{"compound": "corundum-type Mg4O9Ta2", "method": "r²SCAN", "mean linear thermal expansion (1000 K) [ppm/K]": 10.6, "mean linear thermal expansion (1300 K) [ppm/K]": 10.7}
{"compound": "Hg2MgSe3", "space_group": "Imm2, #44", "method": "HSE06+SOC", "undoped carriers of each sign (600 K) [per cm³]": 2.3e+15, "undoped carriers of each sign (900 K) [per cm³]": 8.5e+16}